{"formula": "AlB2-type TaB2(11-20) surface", "sg": "No. 191", "case": "7.7 Å slab", "xc": "rev-vdW-DF2", "WF [eV]": 5.0, "experiment": "TaB2 (P6/mmm): work function 4.06 eV (extrapolated to 0 K from linear high-temperature dependence)"}
{"formula": "gamma-CuTi-type AgZr(001) surface", "case": "19.6 Å slab", "xc": "PBEsol", "WF [eV]": 4.1}
{"formula": "C14 Laves phase Co2Ta(10-10) surface", "case": "4.1 Å slab", "xc": "r²SCAN+rVV10", "remark": "doubtful", "WF [eV]": 4.2}
{"formula": "LiCrSSe", "sg": "R3m", "case": "(11-20) surface, 3.6 Å film", "xc": "AM05", "WF [eV]": 4.7}
{"formula": "fluorite-type CoSi2(111) surface", "sg": "No. 225", "case": "12.4 Å slab", "xc": "PBE", "WF [eV]": 5.0, "experiment": "CoSi2 (Fm-3m): work function 4.4 eV (approximate mid-value of reported values)"}
{"formula": "Fe2PtNi", "sg": "Pmmm", "case": "(110) surface, 6.4 Å film", "xc": "PBE", "WF [eV]": 4.9}
{"formula": "cubic PbAuY(110) surface", "sg": "No. 216", "case": "11.9 Å slab", "xc": "PBEsol", "WF [eV]": 4.0}
{"formula": "hexagonal BiMn(10-10) surface", "sg": "No. 194", "case": "14.6 Å slab", "xc": "PBEsol", "WF [eV]": 4.4}